vdW-DF-cx run on tetragonal Zn₃P₂, tungsten-for-zinc substitution (WZn) (site 1 of 3), 1 in 24 (remark: doubtful: it includes the strain energy of another functional's geometry) finished: energy of substitution = 2.2 eV
MACE-MPA-0 (machine-learned potential) run on monoclinic Sr₂ZnIn₂ in C2/m, magnesium-for-zinc substitution (MgZn), 1 in 6 finished: energy of substitution = 0.2 eV
DFT-r2SCAN run on trigonal TaPt₂Se₆ in P3̄m1, bismuth-for-tantalum substitution (BiTa), 1 in 4 (remark: doubtful: it includes the strain energy of another functional's geometry) finished: energy of substitution = 1.9 eV
WC run on monoclinic Pb₃Sn₂S₃Se₂ in Cm, antimony-for-selenium substitution (SbSe) (next to 6 Pb), 1 in 6 (remark: doubtful: it includes the strain energy of another functional's geometry) finished: energy of substitution = 2.1 eV
SCAN run on MoIr3O8 in R-3, F substituting for O (next to 3 Ir), 1 in 16 (remark: doubtful: it includes the strain energy of another functional's geometry) finished: energy of substitution = 0.2 eV
DFT-PBEsol run on orthorhombic SrCu in Pnma, lanthanum-for-strontium substitution (LaSr) (7-fold site), 1 in 16 finished: energy of substitution = 0.0 eV
PET-OMat-S (machine-learned potential) run on orthorhombic Sc₅Ge₂Te₂ in Cmce, arsenic-for-germanium substitution (AsGe), 1 in 8 finished: energy of substitution = -0.6 eV
rev-vdW-DF2 run on Mo3Al2C in P4132, W substituting for Mo, 1 in 12 (remark: doubtful: it includes the strain energy of another functional's geometry) finished: energy of substitution = 0.3 eV
DFT-HSE06 run on hexagonal Ga₂S₃ in P6₁, germanium-for-sulfur substitution (GeS) (site 3 of 3), 1 in 18 (remark: doubtful: it includes the strain energy of another functional's geometry) finished: energy of substitution = 2.2 eV
GAM run on rhombohedral ZnMn₃O₇ in R3̄, cadmium-for-zinc substitution (CdZn), 1 in 4 (remark: not the ground state; doubtful: it includes the strain energy of another functional's geometry) finished: energy of substitution = 0.7 eV
SCAN run on pyrite-type PdN₂, rhodium-for-palladium substitution (RhPd), 1 in 8 (remark: doubtful: it includes the strain energy of another functional's geometry) finished: energy of substitution = -0.7 eV
r²SCAN+rVV10 run on GeS2 in P42/nmc, Sn substituting for Ge, 1 in 8 finished: energy of substitution = 0.0 eV
DFT-PBEsol run on MoP in P3m1, Ta substituting for Mo, 1 in 18 finished: energy of substitution = -0.3 eV
DFT-r2SCAN run on monoclinic Zr₃Pt₄Si₄ in C2/m, aluminum-for-silicon substitution (AlSi) (next to 6 Pt and 3 Zr), 1 in 12 finished: energy of substitution = -0.3 eV
DFT-PBEsol run on orthorhombic Li₂Tl in Cmcm, lead-for-thallium substitution (PbTl), 1 in 12 finished: energy of substitution = -0.2 eV
SOGGA run on CaLa2Ni4Ga2 in C2/m, Mn substituting for Ni (4-fold site), 1 in 12 (remark: doubtful: it includes the strain energy of another functional's geometry) finished: energy of substitution = 1.3 eV
optB88-vdW run on AuCu6Sn5 in P-6m2, Pd substituting for Cu (site 1 of 3), 1 in 18 (remark: doubtful: it includes the strain energy of another functional's geometry) finished: energy of substitution = -1.0 eV
DFT-PBEsol run on monoclinic Rh₅PtAl₆ in C2/m, cadmium-for-aluminum substitution (CdAl) (next to 6 Al, 2 Pt and 6 Rh), 1 in 18 finished: energy of substitution = 1.9 eV
DFT-r2SCAN run on tetragonal Al₂MoO₆ in P4₂/mnm, vanadium-for-molybdenum substitution, 1 in 4 finished: energy of substitution = 0.6 eV
DFT-PBEsol run on monoclinic Ti₂NbCo₆Pt₃ in Pm, copper-for-platinum substitution (CuPt) (next to 8 Co, 2 Nb and 2 Ti), 1 in 6 (remark: doubtful: the cells may be in different spin or electronic states, so their differences needn't come from the stated change) finished: energy of substitution = 1.3 eV
DFT-HSE06 run on orthorhombic CaTiO3 in Pnma, Sc substituting for Ti, 1 in 8 (remark: doubtful: it includes the strain energy of another functional's geometry) finished: energy of substitution = 2.9 eV
r²SCAN+rVV10 run on Ca2Rh4GaSn3 in C222, Pb substituting for Sn (4-fold site), 1 in 9 finished: energy of substitution = 0.9 eV
DFT-HSE06 run on D022 TaPd₃ in I4/mmm, rhodium-for-tantalum substitution (RhTa), 1 in 9 finished: energy of substitution = 2.2 eV
SevenNet-0 (machine-learned potential) run on tetragonal ordered Sr₀.₈Ca₀.₂O in I4/m, yttrium-for-calcium substitution (YCa), 1 in 4 finished: energy of substitution = -1.0 eV
DFT-HSE06 run on orthorhombic Sc₃Cu₂Ga₃ in Cmcm, lutetium-for-scandium substitution (LuSc) (next to 4 Cu, 7 Ga and 4 Sc), 1 in 18 finished: energy of substitution = 0.0 eV
DFT-HSE06 run on TaAu4 in C2/m, V substituting for Ta, 1 in 6 (remark: doubtful: it includes the strain energy of another functional's geometry) finished: energy of substitution = -1.7 eV
DFT-HSE06 run on pyrite-type PbO₂ in Pa3̄, platinum-for-lead substitution (PtPb), 1 in 8 (remark: doubtful: it includes the strain energy of another functional's geometry) finished: energy of substitution = 1.0 eV
DFT-PBEsol run on cubic CaPtPdIn in F4̄3m, cadmium-for-calcium substitution (CdCa), 1 in 8 finished: energy of substitution = 0.8 eV
DFT-r2SCAN run on orthorhombic Ba₂Se₃ in Cmc2₁, cesium-for-barium substitution (CsBa), 1 in 12 finished: energy of substitution = 2.8 eV
MACE-MPA-0 (machine-learned potential) run on PtS in P42/m, I substituting for S, 1 in 16 finished: energy of substitution = 1.8 eV
DFT-PBEsol run on B2 RuSi, sodium-for-silicon substitution (NaSi), 1 in 16 finished: energy of substitution = 2.2 eV
SCAN+rVV10 run on trigonal ZrTa₂SiC₄ in P3m1, hafnium-for-zirconium substitution (HfZr), 1 in 4 (remark: doubtful: it includes the strain energy of another functional's geometry) finished: energy of substitution = -0.2 eV